First-principles data

According to rev-vdW-DF2//r²SCAN+rVV10, the reaction O-H* + O-Ta(NtBu)(NEt2)2* → (O)2Ta(NtBu)(NEt2)* + HNEt2 (later ligand exchange; following O-H* + Ta(NtBu)(NEt2)3 → O-Ta(NtBu)(NEt2)2* + HNEt2; the grafted Ta is bonded to one O of the surface) on amorphous Ta2O5 with a surface OH concentration of 4.7 per nm² (1.27 nm² surface cell) (remark: r2SCAN+rVV10 missed its lab check on barriers; may be largely strain; one patch of a glass that a learned potential made; other bonds change too; the starting surface has a lower form) has a ΔE‡ of 0.44 eV, an E_b,rev referenced to the adsorbed products of 0.78 eV and an overall activation energy, largest rise from any state to a later one, with desorption included of 0.48 eV.
At the DFT (PBEsol) level, magnesium and germanium co-doped GaN, hexagonal BN-like polymorph with planarity enforced, 4.17% and 4.17% of cation sites respectively (fully relaxed Ga44Mg2Ge2N48 supercell, one special quasi-random structure) (remark: not checked against measurements) shows a unit-cell parameter a of 3.316 Å and a lattice parameter c of 4.693 Å.